When the product adduct in the gas-phase ligand-exchange reaction of TaF5 with Zn(C2H5)2 to give Ta(C2H5)F4 and Zn(C2H5)F (2S+1 = 1) is calculated with ωB97X-D3(BJ), the distance between the Zn and F atoms that become bonded in the reaction is 2.05 Å and the Mayer bond order of the Zn–F bond formed in the reaction is 0.28.
We ran ωB97M(2)//PBE0-D3(BJ) on the gas-phase reaction CFCOH → CHF + CO (remark: not checked against measurements) and found that its reaction enthalpy ΔrH at T = 298 K is 43.0 kJ/mol.
We ran harmonic transition-state theory on rev-vdW-DF2 on AlH(CH3)Cl(a) → AlH(CH3)(a) + Cl(a) on the Al-terminated (100) face of RuAl (remark: this method missed its lab check on barriers) and found that its log10 of the rate constant of the forward reaction in s⁻¹ at 200 °C is 6.5, its log10 of the rate constant of the forward reaction in s⁻¹ at 300 °C is 7.7, its log10 of the rate constant of the forward reaction in s⁻¹ at 400 °C is 8.5, its log10(k_rev/s⁻¹) at 300 °C, per site at unit coverages is 11.8 and its log10 of the reaction probability per incident gas molecule at 300 °C is 0.0.
We ran hybrid DFT (HSE06) on C14 Laves phase LuOs2 (r2SCAN lattice parameters and atomic positions) and found that its G/A (ballistic) across (0001) is 0.863 ×10¹⁵ S/m², its G/A (ballistic) across (10-10) is 0.483 ×10¹⁵ S/m², its G/A (ballistic) across (11-20) is 0.495 ×10¹⁵ S/m² and its G/A (ballistic) across (10-11) is 0.631 ×10¹⁵ S/m².
When Pt on Sn's site in rutile SnO2 (P42/mnm) (neutral, 1e20 defects/cm³, averaged over directions) is calculated with r2SCAN + T-matrix and Boltzmann transport (remark: this method missed its lab check), the phonon thermal conductivity at 300 K with the defect's mass mismatch but unchanged force constants is 40.8 W/m-K and the κ_lat at 300 K with the defect modeled as a pure force-constant perturbation is 42.9 W/m-K.
When the reaction 1/2 O2(g) → O(surface) on clean Al(100) surface after uptake of 18.9 O atoms/nm² (lateral cell area of 1.27 nm²) is calculated with r2SCAN+rVV10 (remark: this method missed its lab check; a rebuilt layer, which a real surface needn't reach), the integral reaction energy at this coverage, averaged from zero coverage is -5.16 eV and the mean differential reaction energy over the coverage step from 12.6 per nm² to this coverage is -5.32 eV.
When the aqueous oxidation of the Si-Si bond of SiH2(SiH3)-SiH3 (a cluster model of silicon) by ClO⁻ (3 further explicit waters, etchant at 1 mol/L, multistep oxidation) is calculated with PBE0-D3(BJ)/SMD//B3LYP-D4 (remark: this method missed its lab check), the ΔGRC relative to isolated reactants (T = 25 °C) is 43.2 kJ/mol, the Gibbs energy of activation Δ‡G for TS1 measured from the isolated reactants (formation of the Si-O bond, 25 °C) is 55.3 kJ/mol, the G_rel of the intermediate (adduct, 25 °C, separated reactants as reference) is 47.0 kJ/mol, the Gibbs energy of the second transition state relative to the separated reactants (Si-O forms, Si-Si breaks and O-Cl breaks, 25 °C) is 52.6 kJ/mol and the Gibbs free energy of the product complex relative to the separated reactants at 25 °C is -414.9 kJ/mol.
When the reaction O-Si(nPr)(OMe)2* + H2O → O-Si(OH)(OMe)2* + C3H8 (co-reactant's ligand exchange; following O-H* + Si(nPr)(OMe)3 → O-Si(nPr)(OMe)2* + MeOH; the grafted Si is bonded to one O of the surface) on hydroxylated α-cristobalite SiO2(101) with 4.9 single silanols per nm² (1.63 nm² slab cell) is calculated with ωB97M-V//r2SCAN+rVV10 with a CCSD(T) cluster correction (remark: not checked against measurements), the binding energy before reaction (negative if bound) is -0.56 eV, the energy of reaction between isolated reactants and isolated products is -1.03 eV, the reaction energy from separated reactants to adsorbed products, before desorption is -1.35 eV and the energy cost of desorbing the gaseous product from the surface is 0.32 eV.
We ran ωB97M-V/C-PCM//B3LYP-D4 on the oxidative reaction of CH3C(O)OOH with the Si–Si linkage of the silicon model cluster Si(SiH3)2(OH)–SiH3 in aqueous medium (with 3 extra explicit solvent waters and 1 molar etchant, an alternative (concerted oxidation) to the lowest-lying pathway found) (remark: this method missed its lab check) and found that its Gibbs free energy barrier at 25 °C (largest rise from the reactants or any preceding minimum) is 109.3 kJ/mol.
We ran harmonic transition-state theory on r2SCAN+rVV10//rev-vdW-DF2 on the reaction Mo(N(CH3)2)2* → Mo(CH3NCH2)(N(CH3)2)* + H* on Si-terminated Mo3Si(110) (remark: the same calculation in rev-vdW-DF2 missed its lab check on barriers; the barrier may be too low, as DFT didn't follow the whole path) and found that its log10 of the rate constant of the forward reaction in s⁻¹ at 200 °C is 4.0, its log10 of the rate constant of the forward reaction in s⁻¹ at 300 °C is 5.7, its log10 of the rate constant of the forward reaction in s⁻¹ at 400 °C is 6.9 and its log10(k_rev/s⁻¹) at 300 °C, per site at unit coverages is 6.9.
When InP (F-43m) at 6.25% C occupancy of the P site (1.2×10²¹ C atoms per cm³) (ordered neutral dopants, r2SCAN+rVV10 lattice parameters of the pristine host, spin-orbit coupling neglected) is calculated with LAK on r2SCAN geometries (remark: not checked against measurements), the number of free holes per dopant atom is 1.
We ran ωB97X-D3(BJ) on gaseous HSO2 (name: hydridodioxosulfur) and found that its ZPE correction is 0.448 eV.
We ran RPBE//rev-vdW-DF2 on the reaction O2* → 2 O* on Ir(111) precovered with 1.9 acac per nm² (1.61 nm² cell, acac: acetylacetonate) (remark: an adsorbed state may be short-lived; the barrier may be too high, as the path starts above the reactants' lowest state; the top lies below the separated reactants or products) and found that its activation barrier relative to the adsorbed reactant is -0.02 eV.
We ran ωB97M-V//ωB97X-D3(BJ) on the gas-phase reaction Hf(CH3O)3Cp + HOSiH2OSiH2OH → Hf(OSiH2OSiH2OH)(CH3O)3 + CpH (second reactant: a molecular model of a pair of neighbouring silanols; surface modeled: silica) (remark: another of the model's groups binds in the highest saddle, which may lie too low) and found that its transmission coefficient κ (Eckart tunneling, highest TS, 100 °C) is 1, its transmission coefficient κ (Eckart tunneling, highest TS, 200 °C) is 1, its transmission coefficient κ (Eckart tunneling, highest TS, 300 °C) is 1 and its transmission coefficient κ (Eckart tunneling, highest TS, 400 °C) is 1.
When an O atom (bonded to 2 In, 1 Ga and 1 Zn; 3.42 Å from the defect) at an O vacancy (charge 0; the missing O was bonded to 2 Ga and 1 Zn; nearest metals Ga at 2.3 Å, Zn at 2.7 Å, Ga at 3.1 Å, Ga at 3.2 Å and Zn at 3.5 Å) in amorphous-phase InGaZnO4 is calculated with HSE06 on r2SCAN geometries (remark: such values missed their lab check; a learned potential made the glass; includes a lasting rearrangement of the glass), the ¹⁷O quadrupole coupling constant (C_Q) is -3.49 MHz.
When P on Ge's site in zinc-blende GeSi (F-43m) (in the growth that favours it most, with chemical potentials relative to the elements of -0.36 eV for P and 0 eV for Ge) is calculated with r2SCAN with HSE06 band edges (remark: not converged with the cell's size; not checked against measurements), the defect formation energy at the valence band maximum (q = 0) is 1.06 eV.